{"compound": "half-Heusler TiPtGe", "space_group": "F-43m", "method": "LDA", "volume [Å³ per atom]": 16.9}
{"compound": "InGaSeTe", "space_group": "R3m", "system": "sheet, 2 layers", "method": "r2SCAN+D3(BJ)", "remark": "doubtful", "ionisation energy [eV]": 5.12}
{"compound": "fcc platinum(110) surface", "system": "4.2 Å thick film", "method": "PBEsol", "density of states N(E) averaged over approximately E_F ± 0.2 eV [states/eV per atom]": 2.686}
{"compound": "In2ScYN4", "space_group": "R-3m", "system": "substitutional magnesium impurity at the scandium site, substitution level 1/4", "method": "optB88-vdW", "remark": "doubtful: it includes the strain energy of another functional's geometry", "ΔE_sub [eV]": 3.31}